Calculated properties

According to rev-vdW-DF2, the band of the bend of OH bonded to Hf and two Zr (the higher in wavenumber of 2 such; one mode per cell) at the reacting site after the step O-HfCl3* + H2O → O-HfCl2(OH)* + HCl (earlier: HfCl4 binds at O-H and loses Cl as HCl) on hydroxylated (-111) surface of monoclinic ZrO2 with 4.5 bridging OH groups per nm² (1.3 nm² cell) (remark: such values missed their lab check in r2SCAN+rVV10; the product may have lower forms) has a wave number (harmonic) of 852 1/cm.
According to DFT-PBEsol, the band of the O-H stretch of OH bonded to three Ti (one mode per cell) at the reacting site before the step O-H* + SiMe3(NMe2) → O-SiMe3* + HNMe2 on TiN(111), with a full layer of O in the places of the next N, and H on one O in three (0.9 nm² cell) (remark: such values missed their lab check in r2SCAN+rVV10; an idealized termination) has a wave number (harmonic) of 3689 1/cm.
According to rev-vdW-DF2, the band of the Si-O stretch of OH bonded to Si (the higher in wavenumber of 2 such; 2 modes per cell) at the reacting site before the step O-H* + O-Hf(C5H5)(NMe2)2* → (O)2Hf(C5H5)(NMe2)* + HNMe2 (earlier: HfCp(NMe2)3 binds at O-H and loses NMe2 as HNMe2) on OH-terminated amorphous SiO2 (4.1 OH nm⁻²) (1.5 nm² cell) (remark: such values missed their lab check in r2SCAN+rVV10; one small patch, and a learned potential made the glass) has a mean harmonic wavenumber weighted by IR intensity of 974 1/cm.
At the DFT (r2SCAN) level, Li at the Ga position adjacent to Si at the Ga position (LiGa–SiGa) in β-Ga2O3 (charge +1, at a 4-fold site of Ga, C1 symmetry, local vibrational mode: the highest of 3, mainly a stretch of O-Si) (remark: its lab check passed, but had no case like this) shows a wave number within the harmonic approximation of 980 1/cm, an ω_harm (defect ²⁸Si → ³⁰Si) of 969 1/cm and a harmonic LVM frequency with one ¹⁶O located 1.60 Å from the defect Si replaced by ¹⁸O of 948 1/cm.
At the HSE06 at r²SCAN's lattice level, C at the As position adjacent to Ga on the As site (CAs–GaAs) in zinc-blende GaAs (F-43m) (charge +1, Cs symmetry, local vibrational mode: the highest of 3) (remark: the structure may be metastable in r2SCAN; the ground state's spin is unsure) shows a harmonic vibrational frequency (64-site supercell, single k-point) of 611 1/cm.
At the r²SCAN+rVV10 level, the band of the bend of OH bonded to Al and Hf (the lower in wavenumber of 2 such; one mode per cell) at the reacting site after the step O-H* + HfCl4 → O-HfCl3* + HCl on hydroxylated (1-102) face of α-Al2O3 with 4.1 singly coordinated and 4.1 multiply coordinated OH groups per nm² (1.2 nm² cell) (remark: such values missed their lab check in r2SCAN+rVV10; the product may have lower forms) shows a wave number (harmonic) of 853 1/cm.
At the PBEsol at r²SCAN's lattice level, Al at the Si position adjacent to Al at the Si position (AlSi–AlSi) in sinoite (Si2N2O) (charge 0, C1 symmetry, local vibrational mode: the highest of 2, mainly a stretch of N-Al, in a phonon gap) (remark: its lab check passed, but had no case like this) shows a wave number within the harmonic approximation of 829 1/cm.
At the DFT-PBEsol level, the band of the symmetric Si-Cl stretch of Cl bonded to Si (mixed with the Si-Si stretch of Si bonded to three Cl and Si; the highest in wavenumber of 3 such; one mode per cell) at the reacting site before the step O-Si(SiCl3)Cl2* + H2O → O-Si(SiCl3)Cl(OH)* + HCl (earlier: Si2Cl6 binds at O-H and loses Cl as HCl; SiCl3 = trichlorosilyl) on OH-terminated amorphous InGaZnO4 (6.9 OH nm⁻²) (1.2 nm² cell) (remark: such values missed their lab check in r2SCAN+rVV10; one small patch, and a learned potential made the glass) shows a wave number (harmonic) of 593 1/cm.
At the RPBE at r²SCAN's lattice level, Si at the Sb position adjacent to the Sb vacancy (SiSb–VSb) in zinc-blende GaSb (F-43m) (charge 0, C1 symmetry, local vibrational mode: the 3rd highest of 3) shows a harmonic vibrational frequency (64-site supercell, single k-point) of 318 1/cm.
At the RPBE at r²SCAN's lattice level, C at the O position adjacent to N at the O position (CO–NO) in HfZrO4 (Pc) (polar orthorhombic phase, Hf and Zr in alternate (001) planes, charge -1, at a 4-fold site of O and a 3-fold site of O, C1 symmetry, local vibrational mode: the only one, mainly a stretch of N-C) (remark: its lab check passed, but had no case like this) shows a wave number within the harmonic approximation of 843 1/cm.
At the DFT-PBEsol level, the band of the free N-H stretch of hydrogen-bonded NH2 bonded to Si (the lower in wavenumber of 2 such; one mode per cell) at the reacting site before the step N-H* + N-Hf(NH2)3* → (N)2Hf(NH2)2* + NH3 (earlier: HfCl4 binds at N-H and loses Cl as HCl, then NH3 replaces the grafted group's Cl with NH2, releasing HCl (three times)) on β-Si3N4(0001) with 6.0 NH2 and 6.0 NH per nm² (1.5 nm² cell) (remark: such values missed their lab check in r2SCAN+rVV10) shows a wave number (harmonic) of 3438 1/cm.
According to rev-vdW-DF2, the band of the C-H stretch of CH3 bonded to three Ru (the higher in wavenumber of 2 such; one mode per cell) at the reacting site after the step AlMe3 → AlMe2* + Me* on Ru(0001), with a quarter layer of O in hcp hollows (2×2) (1.0 nm² cell) (remark: such values missed their lab check in r2SCAN+rVV10; the product may have lower forms) has a wave number (harmonic) of 2920 1/cm.
At the RPBE level, N at the S position adjacent to Ta at the W position (NS–TaW) in 2H-WS2 (P6_3/mmc) (2H polytype, at the measured lattice, charge 0, Cs symmetry, local vibrational mode: the highest of 4) shows a wave number within the harmonic approximation of 614 1/cm.
At the HSE06 at r²SCAN's lattice level, Na at the Sn position adjacent to a H interstitial defect (Na_{Sn}–H_{i}) in alpha-SnO (P4/nmm) (charge 0, C1 symmetry, local vibrational mode: the 3rd highest of 3, a bend or wag of H across its bond to O) shows a wave number within the harmonic approximation of 800 1/cm.
At the HSE06 at r²SCAN's lattice level, F at the O position adjacent to Si at the Y position (FO–SiY) in C-type Y2O3 (charge 0, C1 symmetry, local vibrational mode: the 2nd highest of 3) (remark: its lab check passed, but had no case like this) shows a wave number within the harmonic approximation of 759 1/cm.
At the rev-vdW-DF2 level, the band of the bend of GeH bonded to Ge and two Si (2 modes per cell) at the reacting site after the step Ge2H6(g) → Ge2H5* + H* (at the two atoms of one dimer (bare Ge and bare Ge)) on pristine Si(001)(2×1) (2.4 nm² cell) (remark: the product may have lower forms) shows a mean harmonic wavenumber weighted by IR intensity of 533 1/cm.
According to r²SCAN+rVV10, the band of the Hf-O stretch of OH bonded to two Hf (mixed with the bend of OH bonded to two Hf; the higher in wavenumber of 2 such; one mode per cell) at the reacting site before the step O-H* + O-HfCl3* → (O)2HfCl2* + HCl (earlier: HfCl4 binds at O-H and loses Cl as HCl) on hydroxylated monoclinic HfO2(-111), with 2.3 terminal OH and 2.3 bridging OH per nm² (1.3 nm² cell) (remark: such values missed their lab check in r2SCAN+rVV10; less sure, as it couples to atoms that were held) has a wave number (harmonic) of 605 1/cm.
At the DFT (r2SCAN) level, Al on Ge's site next to C on Ge's site in diamond-cubic Ge (Fd-3m) (at the measured lattice, charge -1, C3v symmetry, local vibrational mode: the highest of 4, mainly a stretch of Al-C) shows a wave number within the harmonic approximation of 583 1/cm, a harmonic vibrational frequency (64-site supercell, single k-point) of 596 1/cm and a harmonic frequency with ¹³C substituted for ¹²C at the defect C atom of 564 1/cm.
According to rev-vdW-DF2, the band of the symmetric N-C stretch of CH3 bonded to N (mixed with the rock of CH3 bonded to N; one mode per cell) at the reacting site after the step SiMe3(NMe2) → SiMe3* + NMe2* on Al(111) with no preadsorbed species (1.1 nm² cell) (remark: such values missed their lab check in r2SCAN+rVV10; the product may have lower forms) has a wave number (harmonic) of 949 1/cm.
At the DFT (r2SCAN) level, S at the N position adjacent to a F interstitial defect (S_{N}–F_{i}) in wurtzite GaN (P6_3mc) (charge 0, Cs symmetry, local vibrational mode: the highest of 7, mostly of atoms other than the defect's F) shows a wave number within the harmonic approximation of 790 1/cm.
At the r²SCAN+rVV10 level, the band of the skeletal bend at C bonded to Mo and O (mixed with the skeletal bend at Mo bonded to five C and four W; 4 modes per cell) at the reacting site after the step Mo(CO)6 → Mo(CO)5* + CO* on bare W(110) (1.1 nm² cell) (remark: such values missed their lab check in r2SCAN+rVV10; the product may have lower forms) shows a mean harmonic wavenumber weighted by IR intensity of 517 1/cm.
According to r²SCAN+rVV10, the band of the symmetric Si-C stretch of CH3 bonded to Si (one mode per cell) at the reacting site after the step SiMe3(NMe2) → SiMe3* + NMe2* on bare InAs(110) (1.6 nm² cell) (remark: the product may have lower forms) has a wave number (harmonic) of 626 1/cm and a harmonic frequency ω of the deuterated analog (D for H) of 562 1/cm.
According to DFT (r2SCAN), F at the O position adjacent to N at the O position (FO–NO) in argutite (GeO2) (charge 0, C2v symmetry, local vibrational mode: the highest of 2) (remark: its lab check passed, but had no case like this; may lie within the host's longitudinal optical band) has a wave number within the harmonic approximation of 915 1/cm and a localised-mode wavenumber in the harmonic approximation for ¹⁵N rather than ¹⁴N on the defect's N site of 890 1/cm.
According to RPBE at r²SCAN's lattice, O at the F position adjacent to interstitial F (O_{F}–F_{i}) in alpha-CaF2 (charge 0, C3v symmetry, local vibrational mode: the only one found about its light atoms, mainly a stretch of F-O) (remark: the ground state's spin is unsure; the defect has a further local mode, which wasn't calculated) has a wave number within the harmonic approximation of 849 1/cm.
At the r²SCAN+rVV10 level, the band of the C-C stretch of CH3 bonded to C (mixed with the rock of CH3 bonded to C; bend of CH bonded to two C and Ru; one mode per cell) at the reacting site after the step Ru(EtCp)2 → C14H17Ru* + H* (Ru(EtCp)2 dissociates at a C-H bond of an ethyl's CH3) on O/Ir(111) at θ = 1/4 ML, fcc hollow sites, (2×2) (1.0 nm² cell) (remark: such values missed their lab check in r2SCAN+rVV10; the product may have lower forms) shows a wave number (harmonic) of 985 1/cm and a harmonic frequency ω of the deuterated analog (D for H) of 762 1/cm.
At the HSE06 at r²SCAN's lattice level, N at the O position adjacent to the La vacancy (NO–VLa) in A-La2O3 (charge +1, at a 4-fold site of O, C1 symmetry, local vibrational mode: the 3rd highest of 3) (remark: its lab check passed, but had no case like this) shows a wave number within the harmonic approximation of 694 1/cm.